Formula & Space group & Case & Theory & Remark & Result \\
\hline
double perovskite MgLa$_2$RhO$_6$ & - & (010)-oriented surface, t$_{film}$ = 11.2 Å & PBEsol & - & electron work function 5.02 eV \\
InGa$_4$P$_4$As & Cm & (010)-oriented surface, t$_{film}$ = 3.9 Å & r2SCAN+SOC & doubtful: it includes the strain energy of another functional's geometry & surface energy per unit area 0.63 J/m2 \\
WTi$_2$IrO$_8$ & Cmm2 & fluorine-for-oxygen substitution (FO) (site 2 of 4), F doping level: 3.12% & r2SCAN & - & lattice parameter a 6.648 angstrom; lattice parameter b 6.660 angstrom; c-axis length 5.848 angstrom; average of the 3 shortest interatomic distances from the doping site 2.112 angstrom; relative change in mean atomic volume 0.446 % \\
211 MAX phase vanadium aluminium carbide & - & tantalum-for-vanadium substitution (Ta$_{\mathrm{V}}$), sublattice concentration 1/16 & OFR2 & doubtful: it includes the strain energy of another functional's geometry & substitution energy 0.28 eV \\
MoSn$_5$ & I4/mcm & neutral molybdenum-on-tin antisite defect (MoSn) (9-fold site), supercell size: 24 atoms & r2SCAN & - & average nearest-neighbor outward relaxation at the defect site -0.139 angstrom; maximum host-atom displacement 0.319 angstrom \\
TaWAu & P4/nmm & (100)-oriented surface, t$_{film}$ = 8.2 Å & r2SCAN+SOC & - & surface energy per unit area 2.69 J/m2 \\
Mg8Ag6Sn & R-3 & - & PBEsol & - & elastic stiffness coefficient c$_{33}$ 112.7 GPa; elastic stiffness coefficient c$_{44}$ 25.12 GPa; Voigt-Reuss-Hill Poisson ratio ν$_{VRH}$ 0.317; polycrystalline longitudinal sound velocity 4.232 km s⁻¹; speed of sound (shear waves, polycrystal) 2.192 km s⁻¹; elastic Debye temperature θ$_D$ 266.4 K \\
KCd2F5 & Immm & neutral H interstitial, 32-atom cell & HSE06 & - & calculated widest band gap in the vicinity of the Fermi level 4.750 eV; calculated E$_{LUMO}$ − E$_{HOMO}$ 0.000 eV \\
MgCd$_2$HgSe$_4$ & I$\bar{4}$2m & - & TASK & - & calculated widest band gap in the vicinity of the Fermi level 1.943 eV; calculated E$_{LUMO}$ − E$_{HOMO}$ 1.943 eV \\
La$_2$Ir$_4$ZnGe$_3$ & P$\bar{4}$m2 & neutral germanium-on-iridium antisite defect (GeIr) (site 1 of 3), supercell size: 30 atoms & LDA & - & density of states N(E) averaged over approximately E$_F$ ± 0.4 eV 0.573 states/eV per atom \\
Ba$_8$Pt$_3$Pd$_2$ & C2/m & neutral platinum vacancy defect (VPt) (site 1 of 2), supercell size: 26 atoms & r2SCAN & - & average nearest-neighbor outward relaxation at the defect site 0.111 angstrom; maximum host-atom displacement 0.179 angstrom \\
ordered Sc$_3$In$_{0.5}$Ga$_{0.5}$ & P4/mmm & neutral gallium vacancy defect (VGa), supercell size: 32 atoms & r2SCAN & - & average nearest-neighbor outward relaxation at the defect site 0.059 angstrom; maximum host-atom displacement 0.246 angstrom \\
LaZn$_2$As$_2$ & - & (10$\bar{1}$1)-oriented film, thickness ≈ 10 Å, indices referred to the ordered cell, Ga substituted for the outermost Zn & HLE17 & - & density of states N(E) averaged over approximately E$_F$ ± 0.2 eV 1.127 states/eV per atom \\
Y$_5$Ru$_2$Au & Fmmm & neutral argon interstitial (Ar$_{\mathrm{i}}$), 32-site supercell, all Δμ = 0 relative to the elemental phases & PBEsol & - & formation enthalpy 3.64 eV \\
Si$_6$CGe$_5$ & Pm & hydrogen-for-germanium substitution (HGe) (site 2 of 5), sublattice concentration 1/20 & LDA & - & density of states N(E) averaged over approximately E$_F$ ± 0.4 eV 0.153 states/eV per atom \\
Zr$_2$RuGe$_2$ & P4/mbm & (100)-oriented surface, t$_{film}$ = 9.7 Å & r2SCAN & - & calculated bandgap energy 0.00 eV \\
delta-Al3Ni2 & P-3m1 & - & vdW-DF3-opt2 & - & density of states N(E) averaged over approximately E$_F$ ± 0.4 eV 0.286 states/eV per atom \\
Y$_3$Zr$_2$N$_4$ & P$\bar{3}$m1 & neutral zirconium vacancy defect (VZr), supercell size: 36 atoms & mTASK & - & density of states N(E) averaged over approximately E$_F$ ± 0.4 eV 0.329 states/eV per atom \\
In6P4SbAs & C222 & - & mTASK & - & m$_h$* (harmonic average over directions) 0.161 m₀ \\
BeCd$_3$Te$_2$Se$_2$ & Cmm2 & - & LAK & - & volume 29.9 Å3/atom \\
Ga$_8$Al$_4$AsPSb$_{10}$ & Cm & - & r2SCAN & - & density of states N(E) averaged over approximately E$_F$ ± 0.4 eV 0.050 states/eV per atom; enthalpy of mixing ΔH$_{mix}$ from the P3m1 end members Ga$_4$Al$_2$AsSb$_5$ and Ga$_4$Al$_2$PSb$_5$ -0.347 meV per atom \\
YFeGe$_2$ & R$\bar{3}$m & - & r2SCAN & not the ground state; doubtful & bulk modulus B$_0$ 94 GPa \\
Hf3ZrFe4 & P4/mmm & - & HSE06 & - & density of states N(E) averaged over approximately E$_F$ ± 0.4 eV 0.136 states/eV per atom \\
Cd$_5$Zn$_2$Se$_7$ & R3m & - & LDA & doubtful: it includes the strain energy of another functional's geometry & formation energy -0.54 eV atom⁻¹ \\
U$_2$RhC$_2$ & I4/mmm & (001)-oriented surface, t$_{film}$ = 12.3 Å & PBEsol+SOC & - & surface energy per unit area 2.30 J/m2 \\
SrPd2Al & R-3m & - & optB88-vdW & doubtful: it includes the strain energy of another functional's geometry & formation energy -0.75 eV atom⁻¹ \\
Ga$_5$PAs$_3$Sb & R3m & (11$\bar{2}$0)-oriented surface, t$_{film}$ = 8.1 Å & HISS & - & electron affinity 3.79 eV \\
Pb$_6$Se$_5$ & C2/m & gallium-for-lead substitution (GaPb) (site 2 of 2), sublattice concentration 1/18 & PET-OMat-S (machine-learned potential) & - & substitution energy 0.25 eV \\
MoWS2Se2 & P2/m & - & TASK & - & strong-absorption edge at α = 10 × 10⁴ cm⁻¹ 2.019 eV; reflectance R at λ = 589 nm 37.49 %; refractive index at 589 nm 4.051; extinction coefficient k at 589 nm 0.638; refractive index at 193 nm 2.146; extinction coefficient k at 193 nm 2.448 \\
ordered Ta$_{1.5}$Nb$_{1.5}$In & I4mm & - & SCAN+rVV10 & - & density of states N(E) averaged over approximately E$_F$ ± 0.4 eV 0.596 states/eV per atom \\
ordered MgS$_{0.5}$Te$_{0.5}$ & R3m & neutral magnesium vacancy defect (VMg) (next to 1 S and 3 Te), supercell size: 64 atoms & PBEsol+D3(BJ) & - & net spin magnetisation per cell 1.99 μ_B; largest on-site spin moment 0.437 μ_B \\
Na$_3$GaI$_4$ & I4/mmm & - & r2SCAN+SOC & - & average electron effective mass 0.31 m₀ \\